First-principles data

Calculations on Ru diffusing interstitially in dinickel silicide (Pnma) (b is the shortest and c the longest lattice vector) with r²SCAN (remark: not checked against measurements) yield a diffusion barrier along [010] of 1.93 eV and a solution energy at the highest saddle point, relative to bulk Ru of 5.06 eV.
With HSE06 ΔSCF on r²SCAN+rVV10 geometries, we obtain for a Ti atom (in Cl3Ti; bonded to 3 Cl, and to 2 O of the surface) of the adsorbed product of the step O-H* + TiCl4 → O-TiCl3* + HCl on hydroxylated rutile SnO2(110), 4.7 OH_t and 4.7 OH_b per nm² (surface coverage 0.78 nm⁻²) (remark: not checked against measurements; the product may have lower forms; less sure for a transition metal in a compound) an EB(Ti 2p3/2) − EB(Ti 2p3/2 of Ti bonded to 4 Cl in gas-phase TiCl4) of -2.07 eV.
Calculations on the reaction SiH3CH3* → CH3* + SiH3* on Si-terminated TaSi2(10-12) precovered with 3.9 N(CH3)2 per nm² (1.53 nm² cell) with r²SCAN+rVV10//rev-vdW-DF2 (remark: not checked against measurements; an adsorbed state may be short-lived; the surface itself rearranges; the layer rearranges into a higher form than its reference, and a lower one may exist) yield a surface reaction energy ΔE, each adsorbate in its own cell of -0.16 eV.
Calculations on the surface step CHCCHCHO* + O* → CHCCHCO* + OH* on the (100) face of rhodium with harmonic transition-state theory on RPBE//rev-vdW-DF2 yield a log10 of the forward rate constant in s⁻¹ at 200 °C, per site at unit coverages of 0.4, a log10 of the forward rate constant in s⁻¹ at 300 °C, per site at unit coverages of 2.6, a log10 of the forward rate constant in s⁻¹ at 400 °C, per site at unit coverages of 4.2 and a lg(k_rev/s⁻¹) at 300 °C, site-normalised, unit coverages of -0.9.
Calculations on a Re atom occupying a Mg lattice site (Re_Mg) in magnesia (μ_tot(q = +3) = 2 μB, μ_tot(q = +2) = 3 μB) with HISS (remark: such values missed their lab check) yield a vertical optical emission energy, conduction band to defect, charge +3 before capture of 5.04 eV, a vertical photoionization energy for electron emission from charge state +2 of 7.61 eV, a vertical emission energy for radiative capture of a hole by the defect in charge state +2 of 0.20 eV and a vertical optical ionization energy, hole to the valence band, initial charge state +3 of 2.77 eV.
Calculations on the reaction O-SiH2(NHtBu)* + NH2 → O-SiH(NHtBu)* + NH3 (hydrogen abstraction by a radical; following O-H* + SiH2(NHtBu)2 → O-SiH2(NHtBu)* + tBuNH2; the grafted Si is bonded to one O of the surface) on OH-terminated α-cristobalite SiO2(101) with 4.9 OH nm⁻² as single silanols (calculated in a cell of 1.63 square nanometers) with r²SCAN+rVV10 (remark: not checked against measurements) yield an E(separated products) − E(separated reactants) of -0.77 eV, a ΔE_rxn from separated reactants to products still adsorbed on the surface of -1.43 eV and an energy required to desorb the gaseous product of 0.66 eV.
With r²SCAN, we obtain for TaAl3 (I4/mmm) (D022 structure, in biaxial tension in (110), equal strains in the plane, free along its normal) (remark: not checked against measurements; approximate; only a few wavevectors were tested) a true stress at the onset of the first instability (soft phonon mode) of 24.7 GPa and a critical biaxial engineering strain εc for the first instability of 13.4 %.
Calculations on an O atom (bonded to 1 In, 1 Ga and 1 Zn; 2.85 Å from the defect) at interstitial H (charge -1; as H on metal; nearest metals Ga at 1.6 Å, In at 2.1 Å, Zn at 2.9 Å, Zn at 3.4 Å and Zn at 3.4 Å) in amorphous In-Ga-Zn-O (In:Ga:Zn = 1:2:1) with HSE06 on r²SCAN geometries (remark: such values missed their lab check; a learned potential made the glass; usually not the lowest form at this charge; includes a lasting rearrangement of the glass) yield a ¹⁷O quadrupole coupling constant (C_Q) of 5.30 MHz.
Calculations on RuCp2 adsorbed on Al-terminated RuAl(100) precovered with 3.1 CH3CH(CH2)CH3 per nm² (1.61 nm² of surface per periodic cell) with RPBE//rev-vdW-DF2 (remark: the same calculation in rev-vdW-DF2 missed its lab check on clean surfaces) yield an E_ads (negative if bound) of 1.06 eV and a shift in adsorption energy vs. the clean surface (positive if weaker) of 0.89 eV.
Calculations on a Mo interstitial (Mo_i) in baddeleyite-type hafnia (dopant-favourable growth limit, μ_Mo − μ_Mo(elemental) = 0 eV) with r²SCAN with HSE06 band edges (remark: a lower state may be missing; not checked against measurements) yield an E_form at the VBM (q = -1) of 11.16 eV and an E_form at the VBM (q = -2) of 16.39 eV.
Calculations on the gas-phase protolysis NiCl2 + PH3 → Ni(PH2)Cl + HCl with PBE0-D3(BJ)//ωB97X-D3(BJ) (remark: the same calculation in ωB97M-V missed its lab check on activation energies; the saddle lies below the separated products) yield an enthalpic barrier at 298 K from infinitely separated reactants along the triplet reaction path of 56.3 kJ mol⁻¹.
With r²SCAN+rVV10//rev-vdW-DF2, we obtain for *MoO2Cl2 → *MoOCl2 + *O on CO*-precovered Mo(321), 7.2 CO* nm⁻² (1.11 nm² of surface per periodic cell) (remark: the same calculation in rev-vdW-DF2 missed its lab check on clean surfaces' barriers; the layer rearranges into a higher form than its reference, and a lower one may exist; it may split as it lands) an activation energy from the adsorbed reactant of 0.48 eV.
Calculations on Ar diffusing interstitially in Ni2Al3 (P-3m1) with r²SCAN (remark: not checked against measurements; reaching this path from the most stable site may cost more) yield a 3D migration energy barrier Em without zero-point correction of 3.24 eV and a migration energy for three-dimensional diffusion including zero-point energy of 3.22 eV.
Calculations on a B interstitial (B_i) in trimolybdenum silicide (Pm-3n) (in equilibrium with B2H6 and H2 at 1 bar each, compound phases excluded) with RPBE on rescaled r²SCAN geometries (remark: not checked against measurements) yield a common logarithm of the equilibrium B-to-host atom ratio in solid solution at 100 °C of -36.3, a common logarithm of the equilibrium B-to-host atom ratio in solid solution at 400 °C of -17.5 and a common logarithm of the equilibrium B-to-host atom ratio in solid solution at 800 °C of -8.7.
Calculations on a Ga atom (bonded to 4 O; 2.67 Å from the defect) at an O vacancy holding one H (charge +1; as H on metal; the missing O was bonded to 1 Ga and 3 Zn; nearest metals Zn at 1.8 Å, Zn at 1.8 Å, Zn at 2.2 Å, Ga at 2.7 Å and Zn at 3.3 Å) in amorphous In-Ga-Zn-O (In:Ga:Zn = 1:1:2) with LAK on r²SCAN geometries (remark: such values missed their lab check; a learned potential made the glass) yield a gallium-71 quadrupolar coupling C_Q of -24.3 MHz.
Calculations on a F interstitial neighboring a F interstitial (F_i–F_i) in IGZO (P2/m) (ordered cation arrangement, net magnetization 0 μB (q = 0), 1 μB (q = -1), local-minimum rather than ground-state structure for q = 0) with HSE06 (remark: a lower electronic state was found; it has rearranged away from the named sites; one charge is never the lowest (negative U); one vibration describes it poorly; such values missed their lab check) yield a HR factor, q = 0, starting at the q = -1 geometry of 71, a ħω_eff, charge state q = 0, along the 0/-1 configuration coordinate of 29 meV and a ħω_eff, charge state q = -1, along the 0/-1 configuration coordinate of 49 meV.